Calculated properties

Calculations on monoclinic Ti4CeC2O4 (P2/m, No. 10) with DFT (r2SCAN) (remark: the magnetic order is undecided) yield a maximum on-site magnetic moment of 0.90 μ_B, a μ_0M of 0.10 T, an abs((N_↑ − N_↓)/(N_↑ + N_↓)) at E_F of 25 % and a magnetic energy difference ΔE = E_other − E_FM (lowest-energy other order) of 0.1 meV per magnetic atom.
With r2SCAN+rVV10, we obtain for Mg4SnGe11Se24 (P312) (anion: Se) a hydrolysis energy (forming H2Se) of -0.36 eV per H₂O.
Calculations on rhombohedral SnSrTe2 (R-3m, No. 166) with r2SCAN+rVV10 yield a bulk modulus K of 41 GPa.
Calculations on rhombohedral Mg3B4(0001) surface (R-3m, No. 166) (slab: large) with DFT (r2SCAN) yield a DFT-r2SCAN adsorption energy of atomic hydrogen of -0.19 eV, a *CH3 adsorption energy ΔE from r2SCAN of 0.68 eV and a r2SCAN adsorption energy of H relative to that of CH3 of -0.88 eV.